Computed values

We ran optB88-vdW on orthorhombic ScW$_{2}$B$_{4}$ (space group Immm) and found that its average volume per atom is 10.1 Å3/atom.
We ran BEEF-vdW on MoWNb2S4Se4 (space group Pmm2) and found that its E$_{f}$ is -0.84 eV/atom.
When orthorhombic TaNb$_{2}$Ti$_{2}$Mo (space group Cmmm) is calculated with MACE-MPA-0 (machine-learned potential), the E$_{f}$ is 0.02 eV/atom.
We ran HSE12s on orthorhombic VPd$_{2}$ (space group Immm) (uniaxial strain ∥ [001]: -2.4%) and found that its theoretical band gap is 0.00 eV.
When hexagonal TaInS$_{2}$ (space group P-6m2) (+2.4% strain along the [0001] axis, no transverse cell relaxation) is calculated with TM, the density of states within about 0.2 eV of the Fermi energy is 0.359 states/eV per atom, the average v$_{F}$ is 5.248 10⁵ m/s and the σ (uniaxial, tension positive) is 3.050 GPa.
We ran PET-MAD-S 1.6 (machine-learned potential) on orthorhombic Mg$_{5}$SeS$_{2}$Te$_{2}$ (space group Imm2) and found that its average volume per atom is 27.4 Å3/atom.
When tetragonal Ir$_{3}$Ge (space group I4/mcm) is calculated with HSE06, the second-order elastic constant C$_{33}$ is 538.9 GPa, the second-order elastic constant C$_{44}$ is 127.5 GPa, the Γ-point frequency of the computational cell's topmost phonon branch is 294.9 cm^-1, the ν (Hill average) is 0.313, the v$_{L}$ (polycrystal) is 5.142 km s⁻¹ and the transverse elastic wave velocity in the polycrystal is 2.682 km s⁻¹.
When tetragonal SrPdAl$_{3}$ (space group I4mm) (strained +1.12% in shear between [001] and [110]) is calculated with PET-OMat-S (machine-learned potential), the lowest q = 0 optical phonon frequency ν$_{opt}$ (minus sign if imaginary) is 101.7 cm^-1.
When Zr3MnO (space group Pm-3m) is calculated with SCAN+rVV10, the density of states within about 0.2 eV of the Fermi energy is 0.744 states/eV per atom, the spin polarization near E$_{F}$ is -36.35 % and the highest spin moment of any atom is 3.868 μ_B.
When CsRb4ICl4 (space group Imm2) is calculated with PET-OMAD-S (machine-learned potential), the E$_{f}$ is -1.89 eV/atom.
We ran PBEsol on RuRh4Ga5 (space group P4/mmm) and found that its average volume per atom is 13.4 Å3/atom.
We ran PBEsol+DMFT on tetragonal TiZn$_{2}$Ge (space group P4/mmm) and found that its theoretical band gap is 0.00 eV.